Task: estimate the HSE06 hybrid DFT result for Cl(N) (site 4 of 4) in TiHf₅N₆ [No. 10] (substitution level 1/12).
Answer: density of states N(E) averaged over approximately E_F ± 0.4 eV 0.266 states/eV per atom

Q: What does SOGGA give for In₅TiZr₄ [No. 123]?
A: The density of states N(E) averaged over approximately E_F ± 0.4 eV is 0.736 states/eV per atom.

Q: What does DFT-LDA give for Nb₂HfC₂ [No. 12]?
A: The density of states N(E) averaged over approximately E_F ± 0.4 eV is 0.341 states/eV per atom.

Q: What does OFR2 give for Sn₃Al₃Ir₄ [No. 10]?
A: The density of states N(E) averaged over approximately E_F ± 0.4 eV is 0.302 states/eV per atom.

Task: estimate the DFT-LDA result for rutile VO2 [P42/mnm].
Answer: density of states N(E) averaged over approximately E_F ± 0.4 eV 0.575 states/eV per atom, near-E_F spin polarization 59.75 % and highest spin moment of any atom 1.052 μ_B

Task: estimate the HSE06 hybrid DFT result for Pt₃CoCa₂Si₄ [No. 115] (remark: doubtful: the cells may be in different spin or electronic states, so their differences needn't come from the stated change).
Answer: density of states N(E) averaged over approximately E_F ± 0.4 eV 0.332 states/eV per atom, near-E_F spin polarization 1.47 % and highest spin moment of any atom 1.329 μ_B

Task: estimate the mBEEF result for Sb(Ge) (site 4 of 4) in Fe₂Y₃Ge₇ [No. 10] (substitution level 1/14) (remark: doubtful: the average over energy may be far from the value at the Fermi level itself, and can even change the other way).
Answer: density of states N(E) averaged over approximately E_F ± 0.4 eV 0.557 states/eV per atom

Task: estimate the rev-vdW-DF2 result for a neutral Se-on-Sn antisite (site 2 of 2) in TaSn3Se8 [P-3m1] (36-atom cell).
Answer: density of states N(E) averaged over approximately E_F ± 0.4 eV 0.246 states/eV per atom

Q: What does r2SCAN meta-GGA give for V(Cu)⁰ (next to 4 Al, 4 Co and 4 Cu) in Al₂Cu₄Co [No. 107] (calculated in a cell of 35 atoms) (remark: doubtful: the cells may be in different spin or electronic states, so their differences needn't come from the stated change)?
A: The density of states N(E) averaged over approximately E_F ± 0.4 eV is 0.409 states/eV per atom, the near-E_F spin polarization is -26.94 %, the total spin magnetic moment of the cell is 9.367 μ_B and the highest spin moment of any atom is 1.920 μ_B.

Q: What does r2SCAN meta-GGA give for Hf substituting for Zr (site 2 of 3) in Zr5N2 [P-1] (1 in 20)?
A: The density of states N(E) averaged over approximately E_F ± 0.4 eV is 0.626 states/eV per atom.

Task: estimate the DFT (PBEsol) result for V(Ca)⁰ (site 2 of 2) in YCa₂SrSe₄ [No. 10] (calculated in a cell of 32 atoms).
Answer: density of states N(E) averaged over approximately E_F ± 0.4 eV 0.195 states/eV per atom

Q: What does r2SCAN meta-GGA give for Zn(Al) in Al₃Nb₄ [No. 65] (substitution level 1/12)?
A: The density of states N(E) averaged over approximately E_F ± 0.4 eV is 0.728 states/eV per atom.

Task: estimate the WC result for Pt₆Ca₂Si₃ [No. 157].
Answer: density of states N(E) averaged over approximately E_F ± 0.4 eV 0.389 states/eV per atom

Task: estimate the DFT (PBEsol) result for CmO₂ [No. 225] (remark: doubtful).
Answer: density of states N(E) averaged over approximately E_F ± 0.4 eV 0.634 states/eV per atom and near-E_F spin polarization 100 %

Q: What does TM give for In(Fe) in a sheet of Ga₂Fe₂S₅ (substitution level 1/8) (remark: not the ground state; doubtful: the cells may be in different spin or electronic states, so their differences needn't come from the stated change)?
A: The density of states N(E) averaged over approximately E_F ± 0.4 eV is 0.379 states/eV per atom.

Q: What does r2SCAN meta-GGA give for Hf6PdIn2 [P-62m]?
A: The density of states N(E) averaged over approximately E_F ± 0.4 eV is 0.854 states/eV per atom.

Task: estimate the DFT-LDA result for Te(Ta)⁰ (6-fold site) in WTaS₃Te [No. 1] (calculated in a cell of 24 atoms).
Answer: density of states N(E) averaged over approximately E_F ± 0.4 eV 0.395 states/eV per atom

Q: What does r2SCAN meta-GGA give for Cd substituting for Sn in Y4Zn3Sn [R-3m] (14.3% Cd)?
A: The density of states N(E) averaged over approximately E_F ± 0.4 eV is 0.633 states/eV per atom.

Q: What does SCAN give for Ga₂B₄AsSb₅ [No. 25]?
A: The density of states N(E) averaged over approximately E_F ± 0.4 eV is 0.045 states/eV per atom.

Task: estimate the r2SCAN meta-GGA result for Ga₆Y [No. 125].
Answer: density of states N(E) averaged over approximately E_F ± 0.4 eV 0.140 states/eV per atom

Task: estimate the r2SCAN+SOC result for V(Cu)⁰ in Cu₂ZrCa [No. 123] (calculated in a cell of 32 atoms).
Answer: density of states N(E) averaged over approximately E_F ± 0.4 eV 0.782 states/eV per atom

Q: What does BEEF-vdW give for AgPd₆Sb [No. 123]?
A: The density of states N(E) averaged over approximately E_F ± 0.4 eV is 0.767 states/eV per atom.

Task: estimate the optB88-vdW result for a neutral Nb vacancy in NbMoN2 [P-6m2] (36-atom cell).
Answer: density of states N(E) averaged over approximately E_F ± 0.4 eV 0.369 states/eV per atom

Q: What does r2SCAN meta-GGA give for Mg2NbRh4In [P4/mmm]?
A: The density of states N(E) averaged over approximately E_F ± 0.4 eV is 0.311 states/eV per atom.